Simulation summary

Crystal & Symmetry & System & Method & Density of states within about 0.4 eV of the Fermi energy [states/eV per atom] \\
\hline
Pt₈Ge₃Si₅ & Pm & substitutional Bi on the Ge site (next to 2 Ge and 6 Pt), 1 out of 6 & r2SCAN meta-GGA & 0.282 \\
HfTi₂N₃ (hafnium titanium nitride) & I4/mmm & neutral Ti monovacancy, 30-atom simulation cell & DFT-LDA & 0.286 \\